DFT results

Ca6Cu2Sn7 [C2/m], (201) surface, ending in half a plane of Sn over Ca; r2SCAN; surface energy σ 0.49 J m-2
LaPO4 [P21/c], (001) surface, ending in O over 2 O; r2SCAN; surface energy σ 0.71 J m-2